Simulation summary

In3Sb (Fm-3m)
functional: DFT (PBEsol)
average volume per atom: 26.1 Å³/atom

GeHf2N4 (Pm)
functional: MACE-MPA-0 (machine-learned potential)
isotropic shear modulus μ (Hill approximation): 37.27 GPa
E_Hill: 98.49 GPa
ν_VRH: 0.321
longitudinal sound velocity v_l (polycrystalline): 4.287 km/s
polycrystalline shear wave velocity: 2.200 km/s
Θ_D (elastic): 297.7 K